DFT results

With HISS, we obtain for interstitial H in loosely packed, low-density amorphous InGaZnO$_4$ (5.53 g/cm³) (simulation cell of 168 atoms, sample ID 4, Fermi level at the conduction band bottom, energies vs. ½H$_2$) (remark: a learned potential made the glass; not checked against measurements; includes a lasting rearrangement of the glass) a most-stable-site formation energy (charge -1, OH plus two adjacent trapped electrons) of -0.60 eV.